According to binary-encounter-Bethe (BEB) theory on G0W0 levels//ωB97X-D3(BJ), gaseous GaMe2(acac) (name: (acetylacetonato)dimethylgallium) (remark: not checked against measurements) has a total ionisation cross section σ_ion for 70 eV electrons of 25.0 Å², a total ionisation cross section σ_ion for 100 eV electrons of 24.6 Å², a total ionisation cross section σ_ion for 200 eV electrons of 20.1 Å², a total ionisation cross section σ_ion for 500 eV electrons of 12.2 Å² and a total ionisation cross section σ_ion for 1000 eV electrons of 7.54 Å².